First-principles data

crystal & system & functional & work function φ [eV] \\
\hline
(110) A15 Nb3Ir surface & top layer Nb, then Nb and Ir & r2SCAN & 3.98 \\